Calculated properties

| Crystal | Symmetry | Case | Method | Remark | Result |
|---|---|---|---|---|---|
| WMo2SSe5 | Cm | nanosheet, 2-layer slab | HSE06+D3 | - | calculated E_gap 1.8 eV |
| NaTl2MnCl6 | I4/m | Cd(Na) defect, 1 in every 5 substituted | r2SCAN+rVV10 | - | net magnetic moment of the simulation cell (spin only) 21 μ_B; max. atomic spin moment m_s 3.951 μ_B |
| RuIrCo | I4mm | Ru(Ir)[0] defect, supercell of 27 atoms | r²SCAN | - | average DOS within approximately ±0.4 eV of the Fermi level 1.045 states/eV per atom; spin polarization P close to the Fermi level -14.06 % |
| Ba2Cu2O3 | - | film with its surfaces parallel to the (100) planes, slab thickness of about 13 Å, indexed in the ordered cell, Ba atoms nearest the surface replaced with Ca | HISS | - | calculated E_gap 3.6 eV |
| YPdBi2 (101) | P4/nmm | 8.2 Å thin film | vdW-DF3-opt2 | - | work function φ 4.4 eV |
| WMo2Te6 | P-6m2 | V(Te)[0] defect (site 1 of 3), relative to the pure elements, supercell of 36 atoms | r2SCAN+rVV10 | - | defect formation energy 3.0 eV |
| V2CrMn | Fm-3m | - | r²SCAN | - | a 5.749 angstrom |
| LaIrH6 | R-3m | Hf(La) defect, 1 in every 4 substituted | DSH | doubtful | net magnetic moment of the simulation cell (spin only) 0.250 μ_B; max. atomic spin moment m_s 0.129 μ_B |
| Mg3Y3IrPt2 | P31m | - | DFT-LDA | - | average DOS within approximately ±0.4 eV of the Fermi level 0.664 states/eV per atom |
| Hf2CrN3 (001) | Immm | 13.8 Å thin film | r²SCAN | - | work function φ 3.7 eV |
| Y5Ga4 | C2/m | - | HSE | - | calculated E_gap 0.0 eV |
| L12 TiRh3 | - | Mo(Ti) defect, 1 in every 8 substituted | r2SCAN+SOC | - | average DOS within approximately ±0.4 eV of the Fermi level 0.762 states/eV per atom |
| BSe (boron monoselenide) | - | Al(B) defect in a sheet, 1 in every 32 substituted | HSE03 | - | calculated max. energy gap near E_F 3.195 eV; calculated E_gap (HOMO-LUMO) 3.195 eV |
| Mn8N (111) | Fm-3m | 8.2 Å thin film | GGA-PBEsol | doubtful | surface formation energy 3.2 J/m² |
| MnNiF6 (11-20) | R-3 | 12.4 Å thin film | HSE | - | electron affinity 8.6 eV |
| tetragonal molybdenum digermanide | - | Pt(Ge) defect, 1 in every 18 substituted | rVV10 | - | average DOS within approximately ±0.4 eV of the Fermi level 0.410 states/eV per atom |
| La3Pt3Ge | P-1 | Sb(Ge) defect, 1 in every 4 substituted | HSE | - | substitutional energy -0.3 eV |
| CdZn5Te6 | P3m1 | V(Zn)[0] defect (site 5 of 5), relative to the pure elements, supercell of 36 atoms | GGA-PBEsol | doubtful | defect formation energy 2.2 eV |
| Si2GeSn | Ama2 | C(Ge) defect, 1 in every 8 substituted | HSE | - | calculated E_gap (HOMO-LUMO) 0.000 eV |
| RhAl3 | P4_2/mnm | Fe(Rh) defect, 1 in every 8 substituted | r²SCAN | - | a 6.468 angstrom; c-axis lattice parameter 6.392 angstrom; average distance from the dopant site to its 9 nearest neighbors 2.435 angstrom; relative change in volume per atom -1.043 % |
| W5Mo4 (110) | I4/mmm | 13.3 Å thin film | HSEsol | - | work function φ 4.8 eV |
| Zr2AgAl | P4/mmm | V(Al)[0] defect, supercell of 32 atoms | HSEsol | - | average DOS within approximately ±0.4 eV of the Fermi level 0.665 states/eV per atom |
| VCu2 (100) | I4/mmm | 8.8 Å thin film | r²SCAN | - | work function φ 4.3 eV |
| ZrCu2Ga | Fm-3m | - | GGA-PBEsol | - | V/N 15 Å^3/atom |
| WMoCrC3 | P-6 | Ti(Cr) defect, 1 in every 6 substituted | r²SCAN | - | a 4.955 angstrom; c-axis lattice parameter 2.774 angstrom; average distance from the dopant site to its 6 nearest neighbors 2.177 angstrom; relative change in volume per atom 1.260 % |
| B20 NiSi | P213 | - | MVS | - | average DOS within approximately ±0.4 eV of the Fermi level 0.314 states/eV per atom |
| Hf2TaC2N | P3m1 | - | HSE12s | - | average DOS within approximately ±0.4 eV of the Fermi level 0.228 states/eV per atom |
| Hf4Pd2Ag5Au | I4mm | - | MACE-MPA-0 (machine-learned potential) | - | G_VRH 29.77 GPa; Young's modulus E in the Hill approximation 83.40 GPa; largest normal-mode wavenumber at the simulation cell's Brillouin-zone center 165.7 cm-1; mixing enthalpy with respect to P4mm Hf2PdAu3 and P4mm Hf2PdAg3 -3.534 meV/atom; Poisson's ratio ν_H in the Hill approximation 0.401; v_L (polycrystal) 3.780 km s⁻¹ |
| Ta10Ge7 (10-10) | P-31m | 13.4 Å thin film | optB88-vdW | - | calculated E_gap 0.0 eV |
| RhFeNi2O6 | R3 | Ni(Rh)[0] defect, relative to the pure elements, supercell of 40 atoms | r2SCAN+rVV10 | doubtful: it includes the strain energy of another functional's geometry | defect formation energy 0.1 eV |
| ZrCuAl2 | P4/mmm | Ga substituting for Al, 1 in 16 | r2SCAN+D3(BJ)-ATM | - | average DOS within approximately ±0.4 eV of the Fermi level 0.375 states/eV per atom |
| Ta7Mo | I4/mmm | (100) surface, 6.9 Å film | HSE | doubtful: it includes the strain energy of another functional's geometry | surface formation energy 2.7 J/m² |